- cubic boron monoarsenide, substitutional cadmium impurity at the boron site (Cd_B): DFT-HSE06 (remark: not checked against measurements) minimum stable charge q_min -1 e
- the reaction Co(tmeda)Cl2(g) + 5/2 Al(CH3)2Cl(g) → CoAl(s) + 3/2 AlCl3(g) + 9/2 C2H2(g) + 2 HCN(g) + 10 H2(g), tmeda: tetramethylethylenediamine: RPBE//rev-vdW-DF2 (remark: this method missed its lab check, putting depositions too far uphill) electronic energy change of the reaction, ΔE 14.07 eV, Gibbs free energy change at 200 °C for gaseous reactants and products each at 1 bar 2.67 eV, Gibbs free energy change at 300 °C for gaseous reactants and products each at 1 bar 0.80 eV, Gibbs free energy change at 400 °C for gaseous reactants and products each at 1 bar -1.09 eV
- free-standing (011) slab of polar orthorhombic (Pca21) HfO2 with 8 cation layers, polarization along c, H2O adsorbed on both sides, 5 per side per 37 Å² surface cell: r2SCAN+rVV10 (remark: this method missed its lab check; includes the effect of the field from its faces' net charge; the bare film is only metastable) E_ads per H2O on the clean slab (negative if exothermic) -1.287 eV
- added Ga atom in a-Ta2N, optimized from starting points in the largest free-volume pockets, avg. over sites: PBEsol on r2SCAN geometries (remark: not checked against measurements; a learned potential made the glass) solution energy relative to bulk Ga -0.40 eV